Simulation summary

r2SCAN gives a Ga atom (bonded to 4 O; 2.44 Å from the defect) at an O vacancy holding two H (charge +2; as one H on metal and a hydroxyl; the missing O was bonded to 2 In and 1 Ga; nearest metals Ga at 1.7 Å, In at 2.0 Å, In at 2.4 Å, Ga at 3.3 Å and Zn at 3.8 Å) in reduced-density amorphous InGaZnO4 (ρ = 4.75 g cm⁻³) (remark: not checked against measurements; a learned potential made the glass; without the cell's charged background, about 0.2 eV higher per unit of positive charge; with the core hole its sign may differ) an initial-state Ga 1s binding-energy shift (relative to its element's mean in the defect-free film) of 0.42 eV and an initial-state Ga 1s binding-energy shift (relative to the same atom without the defect) of 0.55 eV.